{"formula": "the gas-phase dissociation SiH2Br2⁻ → SiH2Br + Br⁻", "xc": "ωB97M-V//ωB97X-D3(BJ)", "remark": "not checked against measurements", "dissociation energy at 0 K [eV]": 1.35}
{"formula": "beta-Si3N4", "sg": "P63/m, hexagonal", "case": "Si–vacancy complex (SiN–VN), first N site 3-coordinate by Si, mean 1.74 Å, second N site 3-coordinate by Si, mean 1.74 Å, spin-only moments 0 μB (charge -2) and 1 μB (charge -3)", "xc": "HISS", "remark": "such values missed their lab check", "emission linewidth at 0 K for hole capture by the -3 charge state [eV]": 0.55}
{"formula": "Si-terminated IrSi(011) with subsurface interstitial O", "case": "axes b < a < c, the most weakly bound atom of an adsorbed layer of 5.1 O atoms/nm² (4 per cell), with the others left on the surface, most stable site up to 2.15 Å deep", "xc": "rev-vdW-DF2", "remark": "the layer reconstructs the surface, and other reconstructions may be lower; a whole plane shifted sideways, so it may depend on the slab's size; metastable, as a structure with another adatom moved lies lower", "smallest of the three oxygen vibration frequencies in the rigid-lattice approximation [1/cm]": 242, "median of the three oxygen vibration frequencies in the rigid-lattice approximation [1/cm]": 392, "highest of three vibrational eigenfrequencies with only the O atom free to move [1/cm]": 635}
{"formula": "hydroxylated (-111) surface of monoclinic HfO2 with 2.3 terminal and 2.3 bridging OH groups per nm²", "case": "C atom (bonded to 2 H, C and Al; C-C 1.54 Å, C-Al 1.98 Å) of intact adsorbed AlEt3, coverage 0.76 × 10¹⁴ cm⁻²", "xc": "r²SCAN+rVV10", "remark": "a bond of the surface opens", "bond length d(C-H) [Å]": 1.10, "vertical offset Δz from the highest non-H atom of the pre-adsorption surface [Å]": 2.4}
{"formula": "thermal ALD Ru on Ru(0001) (precursor Ru(C6H6)(CHD), reactant NH3)", "case": "doses: 10 Pa for 2 s then 100 Pa for 10 s, with 5 s purges, chd: 1,3-cyclohexadiene", "xc": "a mean-field microkinetic model on rev-vdW-DF2 (worse than guessing on published processes)", "remark": "this model missed its lab check; the model has no sink for the precursor's carbon, so any that stays limits growth; no growth of Ru, with solid C favoured; that may be false, as this functional puts deposition too far uphill; a gap in growth may be false, as a full layer can jam in the model", "net growth per cycle of ruthenium at a deposition temperature of 200 °C [atoms/nm²]": 0.00, "net growth per cycle of ruthenium at a deposition temperature of 300 °C [atoms/nm²]": 0.00}
{"formula": "reaction Ir(hfac)* + O* → Ir* + CF3C(O)2CHC(CF3)O* on Ir(211)", "case": "hfac: hexafluoroacetylacetonate", "xc": "optB88-vdW//rev-vdW-DF2", "remark": "this method puts whole depositions too far uphill", "surface reaction energy ΔE, each adsorbate in its own cell [eV]": 1.03}
{"formula": "alpha-Al2O3", "sg": "R-3c, rhombohedral", "case": "Mg–vacancy complex (MgAl–VO), charge 0, spin 1/2, about C1 symmetry, nucleus: Al with 5 O at 1.79 to 1.98 Å, 3.72 Å from the atom with the most spin", "xc": "DD-PBE0 on HSE06 geometries", "aluminum-27 nuclear quadrupole coupling eQV_zz/h [MHz]": 5.83, "Voronoi spin population of the atom [electrons]": 0.104}
{"formula": "reaction MoH2Cp2* → MoHCp2* + H* on Si-terminated Mo3Si(110)", "xc": "RPBE//rev-vdW-DF2", "transition-state level on the energy profile, with the gas-phase reactant as zero [eV]": 0.48}
{"formula": "non-crystalline In–Ga–Zn oxide with [In]:[Ga]:[Zn] = 2:1:1", "case": "In atom (bonded to 6 O; 2.87 Å from the defect) at interstitial H (charge +1; as a hydroxyl; nearest metals In at 2.6 Å, Ga at 2.6 Å, In at 2.7 Å, Ga at 2.8 Å and In at 2.8 Å)", "xc": "r²SCAN", "remark": "such values missed their lab check, which had only other elements; a learned potential made the glass", "¹¹⁵In quadrupolar coupling constant C_Q [MHz]": -365, "quadrupole asymmetry parameter η": 0.21}
{"formula": "Si(100) (2×1) surface with two H per dimer, one on each dimer atom", "case": "reaction Si-H* + AlMe3 → Si-AlMe2* + CH4 (ligand exchange on a hydrogen-ended surface), cell cross-section 1.18 nm² parallel to the surface", "xc": "transition-state theory on ωB97M-V//r²SCAN+rVV10 with a CCSD(T) cluster correction", "remark": "not checked against measurements", "log10 of the reaction rate per free site in s⁻¹ from the gas at 1 Torr and 100 °C": -9.9, "log10 of the reaction rate per free site in s⁻¹ from the gas at 1 Torr and 200 °C": -7.8, "log10 of the reaction rate per free site in s⁻¹ from the gas at 1 Torr and 300 °C": -6.4, "log10 of the reaction rate per free site in s⁻¹ from the gas at 1 Torr and 400 °C": -5.4, "log10 k_ads→TS (k in s⁻¹) at 100 °C": -4.0, "log10 k_ads→TS (k in s⁻¹) at 200 °C": -0.5}
{"formula": "slab model of the monoclinic ZrO2 (-111) surface (P21/c, free-standing, 8 cation layers)", "case": "4 H2O adsorbed on each surface per 44 Å² cell", "xc": "r²SCAN+rVV10", "remark": "not checked against measurements; some molecules are loosely bound and turn easily; sensitive to the arrangement of H", "average bond length d_avg in cation layer 1 counted from the side where the vacuum level is higher [Å]": 2.152, "average bond length d_avg in cation layer 2 counted from the side where the vacuum level is higher [Å]": 2.143, "average bond length d_avg in cation layer 3 counted from the side where the vacuum level is higher [Å]": 2.143, "average bond length d_avg in cation layer 4 counted from the side where the vacuum level is higher [Å]": 2.143, "average bond length d_avg in cation layer 5 counted from the side where the vacuum level is higher [Å]": 2.143, "average bond length d_avg in cation layer 6 counted from the side where the vacuum level is higher [Å]": 2.142}
{"formula": "non-crystalline In–Ga–Zn oxide with [In]:[Ga]:[Zn] = 1:3:6", "case": "Zn atom (neighbours O at 1.93, 1.99, 2.00 and 2.24 Å; H at 1.70 Å; nearest metal Zn at 2.78 Å; 1.7 Å from the defect) at interstitial H (charge 0; as H on metal; nearest metals Zn at 1.7 Å, Zn at 1.7 Å, Zn at 2.6 Å, Zn at 3.3 Å and Ga at 3.4 Å)", "xc": "r²SCAN", "remark": "a learned potential made the glass; the structure isn't a minimum in HSE06; the isotropic part lacks core polarization; this form is never the stable one in HSE06", "contact hyperfine coupling to the Zn-67 nucleus [MHz]": -54.5, "smallest-magnitude principal value of the ⁶⁷Zn hyperfine tensor [MHz]": -43.4, "intermediate-magnitude principal component of the zinc-67 hyperfine interaction [MHz]": -49.5, "⁶⁷Zn hyperfine coupling A_zz (largest-magnitude principal value) [MHz]": -70.7}
{"formula": "diamond-cubic Ge", "case": "B substitutional (BGe), μ_i = μ_i(pure element) for every species", "xc": "r²SCAN with HSE06 band edges", "remark": "an unsure finite-size correction; not checked against measurements", "defect formation enthalpy with the Fermi energy at midgap [eV]": 0.69, "equilibrium charge state for a mid-gap Fermi level [e]": -1}
{"formula": "CH3NH2/HfN(100) with mixed Hf/N termination", "xc": "r²SCAN+rVV10//rev-vdW-DF2", "remark": "the same calculation in rev-vdW-DF2 missed its lab check; the program warned about an electronic state", "adsorbate binding energy (negative = attractive) [eV]": -1.34, "formation energy referenced to gas-phase CH4, NH3 and H2 [eV]": -0.19}
{"formula": "intermediate in the aqueous cleavage of the Si-H bond of Si(OSiH3)2(SiH3)-H (a cluster model of silicon's native oxide) by water", "case": "3 further explicit waters, in pure water, associative path; at this point: adduct", "xc": "B3LYP-D4/C-PCM", "d(Si–H) for the bond to the leaving group [Å]": 1.497}
{"formula": "a-InGaZnO4 model prepared by cooling at 3 K/ps", "case": "O atom (bonded to 2 In and 1 Ga; 2.43 Å from the defect) at an O vacancy (charge +2; the missing O was bonded to 2 In and 1 Zn; nearest metals In at 2.2 Å, Zn at 2.5 Å, Ga at 2.9 Å, In at 3.4 Å and Zn at 3.5 Å)", "xc": "r²SCAN", "remark": "such values missed their lab check; a learned potential made the glass", "¹⁷O NMR quadrupolar coupling parameter C_Q [MHz]": 4.50, "quadrupole asymmetry parameter η": 0.59}
{"formula": "amorphous Ta2O5", "xc": "r²SCAN+rVV10", "remark": "a learned potential made the glass", "calculated electronic gap with band tails included [eV]": 3.73}
{"formula": "an O vacancy near the interface of amorphous HfO2 on amorphous In2O3", "case": "1.0 Å into the amorphous HfO2 from interface 1, total charge 0, reaction: the O vacancy + H2 → 2 H on its cations", "xc": "RPBE", "remark": "one path at one site in one model; an end point may not be fully relaxed; may include a change elsewhere in the stack; the path dips below its end; not checked against measurements", "final-state energy relative to the isolated neutral site and gas-phase H2 [eV]": 0.66}
{"formula": "non-crystalline In–Ga–Zn oxide with [In]:[Ga]:[Zn] = 5:1:6", "case": "Zn atom (neighbours O at 1.93, 1.94, 1.96 and 2.03 Å; nearest metal Zn at 2.91 Å; 4.52 Å from the defect) at interstitial H (charge 0; as H on metal; nearest metals Zn at 1.7 Å, In at 2.3 Å, In at 2.5 Å, In at 3.1 Å and Zn at 3.2 Å)", "xc": "r²SCAN", "remark": "a learned potential made the glass; the structure isn't a minimum in HSE06; the isotropic part lacks core polarization; this form is never the stable one in HSE06", "contact hyperfine coupling to the Zn-67 nucleus [MHz]": -3.6, "smallest-magnitude principal value of the ⁶⁷Zn hyperfine tensor [MHz]": -2.2, "intermediate-magnitude principal component of the zinc-67 hyperfine interaction [MHz]": -3.3, "⁶⁷Zn hyperfine coupling A_zz (largest-magnitude principal value) [MHz]": -5.3}
{"formula": "bare (110) surface of rutile TiO2", "case": "etch step Br2(g) → Br (on 1 O) + Br (on 1 Ti) (Br2 breaking its Br-Br bond), simulation cell with a 1.15 nm² cross-section parallel to the surface", "xc": "r²SCAN+rVV10", "remark": "sensitive to the slab's thickness", "Br···Br separation in the transition state, a bond that is broken [Å]": 3.04, "lower bound on the imaginary-mode wavenumber of the transition state [1/cm]": 79}
{"formula": "transformation of PH(O)(OCH2CH3)2 plus H2O into CH3CH2OH plus PH(O)(OH)(OCH2CH3) under aqueous conditions", "case": "1 mol dm⁻³ in pure water, undissociated forms, no explicit solvent", "xc": "PBE0-D3(BJ)/SMD//B3LYP-D4", "remark": "checked against only a few measurements", "Gibbs free energy of reaction at 25 °C [kJ/mol]": -3.9}
{"formula": "amorphous SiO2 with 4.1 OH per nm²", "case": "reaction [C2H2O2]H* + RuO4 → [C2H2O2]ORuO2(OH)* at a full inhibitor layer of acetic acid (bound by AcOH + OH* → C2H3O2* + H2O; 3.4 per nm²), less one molecule per cell,, 1.45 nm² cell", "xc": "r²SCAN+rVV10", "remark": "one patch of a glass that a learned potential made; the slab has a lower form", "Bader net atomic charge of the reacting C at the saddle point [e]": -0.10, "Bader net atomic charge of the reacting H at the saddle point [e]": 0.49}
{"formula": "gaseous ZrF4(py)", "case": "name: tetrafluoro(pyridine)zirconium", "xc": "binary-encounter-Bethe (BEB) theory on Hartree-Fock orbitals with an ωB97M-V threshold", "remark": "not checked against measurements; Hartree-Fock's electronic state may differ from DFT's", "100 eV total electron ionisation (EI) cross-section [Å²]": 17.3, "200 eV total electron ionisation (EI) cross-section [Å²]": 15.1, "500 eV total electron ionisation (EI) cross-section [Å²]": 9.59, "1000 eV total electron ionisation (EI) cross-section [Å²]": 6.00}
{"formula": "gaseous RuHF2", "xc": "PBE0-D3(BJ)", "Ru-L bond length (L bound through H) [Å]": 1.562, "Ru-L bond length (L bound through F) [Å]": 1.850, "intrinsic atomic orbital partial charge on the central ruthenium [e]": 1.14, "net Bader charge on the Ru center [e]": 1.33}